With DFT-r2SCAN, we obtain for Ba3Ag2Al4 (space group C2/m) an ε2 at 3 eV excluding the intraband (Drude) term of 10 and an ε2 at 5 eV excluding the intraband (Drude) term of 4.2. Calculations on BaSrZn2In2 (space group P-3m1) with DFT-r2SCAN yield an ε2 at 3 eV excluding the intraband (Drude) term of 11 and an ε2 at 5 eV excluding the intraband (Drude) term of 3.8. Calculations on LaRu2Sb2 (space group P4/nmm) with DFT-r2SCAN yield an ε2 at 3 eV excluding the intraband (Drude) term of 9.7 and an ε2 at 5 eV excluding the intraband (Drude) term of 9.1. With DFT-r2SCAN, we obtain for CaMoNiP2 (space group I-4m2) an ε2 at 3 eV excluding the intraband (Drude) term of 8.0 and an ε2 at 5 eV excluding the intraband (Drude) term of 8.9. With DFT-r2SCAN, we obtain for VW2Mo2 (space group R-3m) an ε2 at 3 eV excluding the intraband (Drude) term of 21 and an ε2 at 5 eV excluding the intraband (Drude) term of 24. With DFT-r2SCAN, we obtain for Y2ZrRh3 (space group P-3m1) an ε2 at 0.5 eV excluding the intraband (Drude) term of 72, an ε2 at 0.75 eV excluding the intraband (Drude) term of 35, an ε2 at 1 eV excluding the intraband (Drude) term of 26, an ε2 at 1.25 eV excluding the intraband (Drude) term of 20, an ε2 at 1.5 eV excluding the intraband (Drude) term of 17 and an ε2 at 2 eV excluding the intraband (Drude) term of 12. With DFT-r2SCAN, we obtain for Zr2Ni2As3 (space group C2/m) an ε2 at 3 eV excluding the intraband (Drude) term of 14 and an ε2 at 5 eV excluding the intraband (Drude) term of 11. Calculations on TaNiIr (space group P63/mmc) with DFT-r2SCAN yield an ε2 at 3 eV excluding the intraband (Drude) term of 25 and an ε2 at 5 eV excluding the intraband (Drude) term of 13. With r²SCAN+rVV10, we obtain for SrSnBi (space group Cm) an ε2 at 3 eV excluding the intraband (Drude) term of 13 and an ε2 at 5 eV excluding the intraband (Drude) term of 5.8. Calculations on Zr2TiCu (space group P4/mmm) with DFT-r2SCAN yield an ε2 at 0.5 eV excluding the intraband (Drude) term of 71, an ε2 at 0.75 eV excluding the intraband (Drude) term of 50, an ε2 at 1 eV excluding the intraband (Drude) term of 53, an ε2 at 1.25 eV excluding the intraband (Drude) term of 52, an ε2 at 1.5 eV excluding the intraband (Drude) term of 46 and an ε2 at 2 eV excluding the intraband (Drude) term of 20. Calculations on TiPd2Au6 (space group C2/m) with DFT-r2SCAN yield an ε2 at 3 eV excluding the intraband (Drude) term of 13 and an ε2 at 5 eV excluding the intraband (Drude) term of 5.7. With DFT-r2SCAN, we obtain for Nb5RuIr4 (space group P4/mmm) an ε2 at 3 eV excluding the intraband (Drude) term of 27 and an ε2 at 5 eV excluding the intraband (Drude) term of 14.